| Crystal | Space group | Case | Method | Remark | Result |
|---|---|---|---|---|---|
| Cl3InMg | R-3, no. 148 | - | r2SCAN+rVV10 | - | ρ 2.98 g cm⁻³; decomposition energy ΔE_d (compound minus competing phases) 43 meV atom⁻¹; cohesion energy 3.38 eV per atom |
| LaPdSi3 (100) surface | I4mm, no. 107 | - | r2SCAN meta-GGA | - | work function Φ 3.73 eV |
| aluminum-doped 4H-SiC with a doping concentration of 10^19.6 cm⁻³, grown at 1950 °C, an anion share of 0.5 and a hydrogen pressure of 10^−1 bar | - | - | HSE06 defect energies in mass action | hydrogen from H2 or its compound with the anion, whichever gives it the lower chemical potential | log10 of the hole concentration in cm⁻³ 18.42; supersaturation in energy terms -0.265 eV |
| Ge3Mo5 | I4/mcm, no. 140 | - | r2SCAN meta-GGA | - | volume per atom 15.0 Å³ per atom |
| Ga3GeRh4 | Im-3m, no. 229 | - | r2SCAN meta-GGA | the magnetic order is undecided | largest local moment 0.07 μB; saturation magnetization 0.03 T; magnitude of the spin polarisation P at the Fermi energy 31 %; energy advantage of parallel spin alignment over the best alternative arrangement 0.0 meV per magnetic atom |
| CaHgO2 | R-3m, no. 166 | gap: HSE06 | the Bethe-Salpeter equation (on r2SCAN's bands, from HSE06's gap) | - | energy of the lowest optically active exciton (with E_g from HSE06) 3.78 eV |
| Al6C6MgO4Si3 | C2, no. 5 | - | r2SCAN meta-GGA | - | volume per atom 11.0 Å³ per atom |
| Ag2MgBr4 | Fd-3m | - | r2SCAN+rVV10 | - | net magnetic moment μ 0.00 Bohr magnetons per atom |